Simulation summary

compound, space group, functional, remark, result
KLuO2, R-3m, HSE06 hybrid DFT, -, calculated minimum direct energy gap 5.377 eV
SrCuBi, I41md, DFT-LDA, doubtful: it includes the strain energy of another functional's geometry, formation energy from the elements -0.5 eV atom⁻¹